Calculated properties

Ba1 Pd2 Sb2 (space group P2₁/m, #11) was studied in r2SCAN+rVV10, where its absorption of a small sphere in water (400 to 700 nm) equals 27 μm²/μm³ and its absorption of a small sphere in water (700 to 1350 nm) equals 7.6 μm²/μm³.